Computed values

PBEsol predicts that orthorhombic SrGeO$_2$ (space group No. 59) (remark: without LO-TO splitting) has a highest zone-center phonon of 739 cm-1.
PBEsol predicts that hexagonal NbIrLi (space group No. 189) (remark: without LO-TO splitting) has a highest zone-center phonon of 510 cm-1.
r2SCAN gives orthorhombic Rb$_2$PdF$_3$Cl (space group No. 38) (remark: without LO-TO splitting) a highest zone-center phonon of 507 cm-1.
PBE0-1/3 predicts that orthorhombic CdZnSeTe (space group No. 24) (at 8 GPa) (remark: without LO-TO splitting) has a highest zone-center phonon of 251 cm-1.
PBEsol gives RbMg4P2As (space group P4/mmm) (+3.6% uniaxial strain along [100]) (remark: without LO-TO splitting) a highest zone-center phonon of 351 cm-1.
MACE-MPA-0+D3(BJ) (machine-learned potential) gives rhombohedral In$_2$Al$_5$As$_6$Sb (space group No. 160) (-1.5% biaxial strain in the (0001) plane) (remark: without LO-TO splitting) a highest zone-center phonon of 364 cm-1.
r2SCAN gives Ni2Al (space group I4/mmm) (on the lattice of Pt2Al) (remark: without LO-TO splitting) a highest zone-center phonon of 213 cm-1.
optB88-vdW gives cubic vanadium(III) fluoride (space group No. 221) (remark: without LO-TO splitting) a highest zone-center phonon of 534 cm-1.
PBEsol gives NaLi3Te2 (space group P-4m2) (remark: without LO-TO splitting) a highest zone-center phonon of 349 cm-1.
HSE06 gives tetragonal In$_4$GaP$_4$As (space group No. 119) (remark: without LO-TO splitting) a highest zone-center phonon of 347 cm-1.
PET-MAD-S 1.6 (machine-learned potential) predicts that tetragonal BaHgSbH (space group No. 129) (remark: without LO-TO splitting) has a highest zone-center phonon of 667 cm-1.
PET-OMat-S (machine-learned potential) gives IrPt3Rh4 (space group R-3m) (remark: without LO-TO splitting) a highest zone-center phonon of 221 cm-1.
EAM (force field) gives orthorhombic Ni$_2$CuAl$_3$ (space group No. 65) (at 10 GPa) (remark: without LO-TO splitting) a highest zone-center phonon of 361 cm-1.
SevenNet-l3i5 (machine-learned potential) gives tetragonal MgZr$_2$Au$_3$ (space group No. 123) (on the lattice of MgTi2Au3) (remark: doubtful: it relaxed to a cell whose proportions differ from the given one's by over 8%; without LO-TO splitting) a highest zone-center phonon of 271 cm-1.
HSE06 predicts that cubic Mo$_2$NiGa (space group No. 216) (on the lattice of Fe2NiGa) (remark: without LO-TO splitting) has a highest zone-center phonon of 312 cm-1.
MACE-MPA-0 (machine-learned potential) gives orthorhombic NiTeSe (space group No. 31) (remark: without LO-TO splitting) a highest zone-center phonon of 187 cm-1.
r2SCAN predicts that SrCuNiZn2 (space group Cmcm) (remark: without LO-TO splitting) has a highest zone-center phonon of 210 cm-1.
PBEsol predicts that rhombohedral Ta$_2$GaGe (space group No. 160) (remark: without LO-TO splitting) has a highest zone-center phonon of 243 cm-1.
r2SCAN predicts that hexagonal YAlSn (space group No. 187) (remark: without LO-TO splitting) has a highest zone-center phonon of 331 cm-1.
PBEsol predicts that cubic RuIrGa$_2$ (space group No. 225) (remark: without LO-TO splitting) has a highest zone-center phonon of 221 cm-1.
r2SCAN gives Zn2SnS4 (space group I-4) (remark: without LO-TO splitting) a highest zone-center phonon of 358 cm-1.
MACE-MPA-0 (machine-learned potential) gives Ti3Mo2WB6 (space group C2) (remark: without LO-TO splitting) a highest zone-center phonon of 692 cm-1.
PET-OMat-S (machine-learned potential) gives tetragonal Ta$_2$Zr$_2$GeSi (space group No. 99) (remark: without LO-TO splitting) a highest zone-center phonon of 375 cm-1.
HSE06 gives tetragonal Pt$_5$SiAs (space group No. 123) (on the lattice of Ni5SiAs) (remark: without LO-TO splitting) a highest zone-center phonon of 458 cm-1.
PET-OMAD-S (machine-learned potential) predicts that Sr2LuWO6 (space group C2/m) (remark: without LO-TO splitting) has a highest zone-center phonon of 758 cm-1.
PET-OMat-S (machine-learned potential) predicts that rhombohedral ZnCrF$_6$ (space group No. 148) (remark: without LO-TO splitting) has a highest zone-center phonon of 612 cm-1.
HSE06 gives hexagonal hafnium disilicide (space group No. 180) (remark: without LO-TO splitting) a highest zone-center phonon of 354 cm-1.
r2SCAN gives Cr3Si-type V$_3$Pt (+0.8% biaxial strain in the (001) plane) (remark: without LO-TO splitting) a highest zone-center phonon of 267 cm-1.
PET-OMat-S (machine-learned potential) gives hexagonal tantalum nitride (space group No. 189) (+1.6% biaxial strain in the (0001) plane) (remark: without LO-TO splitting) a highest zone-center phonon of 621 cm-1.
PBEsol predicts that tetragonal Rb$_2$CdGeS$_4$ (space group No. 82) (on the lattice of K2CdGeS4) (remark: without LO-TO splitting) has a highest zone-center phonon of 393 cm-1.
r2SCAN gives tetragonal Zr$_6$Ti$_4$ZnAg (space group No. 139) (remark: without LO-TO splitting) a highest zone-center phonon of 226 cm-1.
PET-MAD-S 1.6+D3(BJ) (machine-learned potential) predicts that trigonal MgCd$_4$Hg$_3$S$_8$ (space group No. 156) (remark: without LO-TO splitting) has a highest zone-center phonon of 360 cm-1.